Simulation summary

pristine (111) facet of Rh, ordered monolayer of the phosphonic acid C7H9O3P (R-PO(OH)2 → RPO3H* + ½ H2, R = benzyl), 4.6 molecules per square nanometre, with 2 in the computational cell | optB88-vdW on rev-vdW-DF2 geometries (remark: not checked against measurements) | average reaction energy per adsorbate (uncoated surface and gas as reference, negative = favourable) -1.97 eV
ligand-exchange pathway from AlH(CH3)2 + BBr3 to AlH(CH3)Br + BBr2CH3 in the gas phase | PBE0-D3(BJ)//ωB97X-D3(BJ) (remark: not checked against measurements) | ΔH of reaction at 298 K -119.0 kJ/mol
hydroxylated monoclinic HfO2(001), with 7.6 bridging OH per nm², band of the Mo-O stretch of O bonded to Hf and Mo (one mode per cell) at the reacting site before the step O-H* + O-MoO2Cl* → (O)2MoO2* + HCl (earlier: MoO2Cl2 binds at O-H and loses Cl as HCl), 1.1 nm² cell | r2SCAN+rVV10 | ⟨d⟩ of the stretching bonds 1.749 Å | interatomic force constant along the bond axis, from the Cartesian Hessian 35.1 eV/Å²
a shorted capacitor of polar (Pca21) Hf0.5Zr0.5O2 (001) between Ni(110) electrodes, 8 cation planes thick, ordered alloy, fcc Ni strained to fit the film, abrupt single-domain model, polarization counted from cubic fluorite | LDA on r2SCAN+rVV10 geometries (remark: not checked against measurements) | internal electric field along the film normal (positive along the polarization) 5.0 MV/cm
hydroxylated α-cristobalite SiO2(101) (single silanols, 4.9 OH/nm²), reaction O-GaCl2* + H2O → O-GaCl(OH)* + HCl (co-reactant's ligand exchange; following O-H* + GaCl3 → O-GaCl2* + HCl; the grafted Ga is bonded to one O and one OH of the surface), simulation cell of area 1.63 nm² | HSE06-D3(BJ)//r2SCAN+rVV10 (remark: not checked against measurements) | reactant adsorption energy (negative if bound) -0.92 eV | E_rxn (non-interacting reactants to non-interacting products) 0.52 eV | ΔE (separated reactants → adsorbed products, before desorption) 0.31 eV | energy cost of releasing the product molecule from the surface into the gas phase 0.21 eV
a Ga vacancy near the interface of HfO2 on GaN(0001), 6.1 Å into the GaN from interface 1, the Ga face, (0001), of GaN against HfO2, at a site bonded to 4 N | hybrid DFT (HSE06) (remark: one site in one model; shallow levels aren't counted; the defect moves or rebonds away from this site) | energetically favoured charge state with EF at the top of the GaN valence band 3 e | thermodynamically stable charge state at EF = E_CBM in GaN -3 e
clean Si(001)-(2×1) surface, band of the twist of BH2 bonded to C and Si (one mode per cell) at the reacting site after the step BH3(g) → BH2* + H* (at the two atoms of one dimer (bare Si and bare C)), simulation cell of 2.4 nm² | rev-vdW-DF2 (remark: the product may have lower forms) | band position (harmonic approximation) 420 cm-1
gallium(III) phosphide (GaP), Ta-on-Ga substitution, charge-state-specific ground-state geometry | DFT (r2SCAN) (remark: the spin is unsure; not checked against measurements) | lowest eigenvalue of the elastic dipole tensor in charge state -1, with the Fermi level at the VBM (positive for lattice expansion) 2.2 eV | middle of the three eigenvalues of the elastic dipole P, charge state q = -1, Fermi level pinned at the VBM, P > 0 for expansion 2.2 eV | highest principal component of the elastic dipole tensor, P_max (charge state -1, Fermi level at the valence band maximum, positive for expansion of the host) 5.0 eV
tetragonal barium titanium oxide [P4mm], Be-on-Ti substitution, μi = μi(pure element) for every species | r2SCAN with HSE06 band edges (remark: the perfect host is probably unstable at 0 K; not checked against measurements) | formation energy ΔEf with the Fermi level at the center of the bandgap 5.42 eV | stable charge state q at midgap EF -2 e
pristine (0001) facet of Ti, ordered monolayer of the thiol C6H6S (R-SH → RS* + ½ H2, R = phenyl) | BEEF-vdW on rev-vdW-DF2 geometries (remark: this kind of calculation missed its lab check; r2SCAN+rVV10's magnetism here may be an artefact; at one density or more, a ring has leant over, and binds through its carbons; at one density or more, without spin, though the layer may be magnetic; at one density or more, a packing with broken molecules is lower, so the layer may not last) | optimal packing density among 3.37, 3.85 and 4.49 (lowest energy per molecule) 3.85 molecules/nm²
vacancy-compensated Gd-doped Pca2₁ HfO2, Gd on 12.5% of cation sites and vacancies on 3.12% of O sites, coherent with the (111) plane of the polar phase at -2% biaxial strain, in its own most stable orientation, one SQS supercell (Hf28Gd4O62) | HSE06 on r2SCAN+rVV10 geometries (remark: not checked against measurements; 4f levels left out) | HOMO energy relative to the polar Pca2_1 film, anion-aligned 0.00 eV | E_CBM − E_CBM(polar Pca21 film), aligned at the anions 0.00 eV
zirconium mononitride (ZrN) [Fm-3m], interstitial vanadium | optB86b-vdW on r2SCAN geometries (remark: not checked against measurements) | solution energy of V relative to bulk V 7.61 eV